| compound | system | functional | average Si–Si bond length over 3 bonds to the defect Si [Å] | total spin moment m_spin [μB] |
|---|---|---|---|---|
| 4H-SiC | substitutional vanadium on the Si site adjacent to a Si-on-C antisite defect, 4H polytype, charge 0, Cs but nearly C3v symmetry | r²SCAN | 2.182 | 1 |